Compound & Space group & System & Theory & Remark & Result \\
\hline
rutile TiO2 & P42/mnm & Tc on Ti's site, net spin 3 μB at charge 0 and 2 μB at charge -1 & HISS & depends on the cell's size & mass-weighted displacement ΔQ between charge states 0 and -1 1.64 amu^½ Å; peak atomic displacement for the 0/-1 charge-state pair 0.12 Å \\
gaseous W(tBu)Cl5 & - & name: (tert-butyl)pentachlorotungsten & G0W0@ωB97X-D3(BJ)//ωB97X-D3(BJ) & not checked against measurements & electron binding energy of occupied level 25, numbered downward from the highest with degenerate levels taken together 25.9 eV \\
HfZrO$_{4}$ (hafnium zirconate) & Pc, #7 & substitutional silicon on the hafnium site complexed with substitutional tungsten on the hafnium site, polar orthorhombic phase, Hf and Zr in alternate (001) planes, charge -1, spin 3/2, about C1 symmetry, nucleus: Zr with 7 O at 2.05 to 2.28 Å, 3.42 Å from the atom with the most spin & r²SCAN on HSE06 geometries & hardly checked against measurements for such a metal; the isotropic part is numerically unsure by about 3 MHz; the isotropic part lacks core polarization; in a test radical the isotropic part was over 25% off the all-electron value & isotropic component of the ⁹¹Zr hyperfine tensor -3.69 MHz \\
outward boron transport at the (100)-oriented copper surface & - & 1.7 B atoms/nm², from the lowest-energy site at a depth of 2.15–4.3 Å to the lowest-energy site within 2.15 Å below the surface & BEEF-vdW on rescaled rev-vdW-DF2 geometries & not checked against measurements; a whole plane shifted sideways, so it may depend on the slab's size & overall barrier height excluding zero-point energy 0.60 eV \\
β-gallium sesquioxide & - & substitutional carbon on the oxygen site complexed with substitutional calcium on the gallium site, charge 0, spin 1/2, on the O site with 3 Ga at a mean 1.91 Å and the Ga site with 6 O at a mean 2.00 Å, about C1 symmetry, nucleus: Ga with 6 O at 1.90 to 2.08 Å, 4.45 Å from the atom with the most spin & DD-PBE0 on HSE06 geometries & - & ⁶⁹Ga quadrupole coupling constant -11.6 MHz; N↑ − N↓ in the atom's Voronoi cell 0.002 electrons \\
single Ir interstitial in borosilicate glass containing four B per 15 Si atoms & - & E$_{F}$ at midgap & HSE06 on r²SCAN geometries & not checked against measurements; the glass is a bond-switching model & preferred charge state 0.00 e \\
orthorhombic HfO$_{2}$ (hafnium(IV) oxide) & Pca2$_{1}$, #29 & substitutional yttrium on the hafnium site, charge +1, spin 1, about C1 symmetry, nucleus: O with 3 Hf at 2.06 to 2.30 Å and 1 O at 2.32 Å, 2.81 Å from the atom with the most spin & HSE06 & a lower, rearranged state exists; the defect's images may have set the spin's place; the electron may be partly the host's own & p-projected spin magnetization within the atom's PAW sphere 0.310 electrons \\
interstitial Mo in a-SiCN:H with 21 at.% H & - & q = +1, E$_{F}$ = E$_{g}$/2 above the VBM, average of the lowest-energy sites of all cells & HSE06 on r²SCAN geometries & not checked against measurements; the glass is a bond-switching model; the guest binds to a flaw of the glass in some cells; the glass settled further in some cells & solution energy with a gas-phase Mo atom as reference -3.89 eV \\